[HISS] missing O atom near the interface of a Si₂N₂O film on Si(001), 0.5 Å into the amorphous Si2N2O from interface 2, at a site bonded to 2 Si, Fermi level at the VBM of Si, against O2 molecules (remark: one site in one model; not checked against measurements): formation energy (charge 0) = 4.13 eV
[rev-vdW-DF2] MoO(NH)Cl₄ adsorbed on the Mo/N-terminated (001) surface of β-Mo₂N (remark: this method missed its lab check): formation energy (against Mo(s), HCl(g), NH3(g), H2O(g) and H2(g)) = -5.69 eV
[r2SCAN] low-density a-InGaZnO₄ (5.53 g/cm³) with interstitial F, at a site where it rests at charge -1 as a fluoride ion, with F bonded to Ga at 1.94 Å, In at 2.17 Å, Fermi level at the conduction band minimum, against ½F2 (remark: a learned potential made the glass; not checked against measurements; one site in one model): formation energy (charge -1) = -3.58 eV
[HSE06] single Cl-for-O substitution in an amorphous oxide with cation composition In:Ga:Zn = 2:1:1, at an O site originally bonded to In at 2.02 Å, In at 2.06 Å, In at 2.12 Å, Fermi level at the conduction band minimum, against ½Cl2 and ½O2 (remark: a learned potential made the glass; not checked against measurements; one site in one model): formation energy (charge +1) = 1.84 eV
[rev-vdW-DF2] CH₃C(CH₂)(CH₃)N adsorbed on (10-11)-oriented ε-TaN terminated by nitrogen atoms (remark: this method missed its lab check): formation energy (against CH4(g), NH3(g) and H2(g)) = 1.05 eV
[optB88-vdW//rev-vdW-DF2] CHNH on Si-terminated TaSi₂(10-12) (remark: the same calculation in rev-vdW-DF2 missed its lab check): formation energy (against CH4(g), NH3(g) and H2(g)) = 0.83 eV
[RPBE//rev-vdW-DF2] Mo((CH3)3CN)(N(CH3)2) adsorbed on Si-terminated Mo5Si3(110) (remark: the same calculation in rev-vdW-DF2 missed its lab check; a ligand is bound by another atom than usual): formation energy (against Mo(s), CH4(g), NH3(g) and H2(g)) = 6.56 eV
[rev-vdW-DF2] W((CH3)3CN)2(N(CH3)2) adsorbed on W(110) (remark: this method missed its lab check): formation energy (against W(s), CH4(g), NH3(g) and H2(g)) = 4.07 eV